First-principles data

With PBE, we obtain for Li2TaNbO6 (R-3, No. 148) (external pressure of 12 GPa) a relative volume variation of -6.984 %.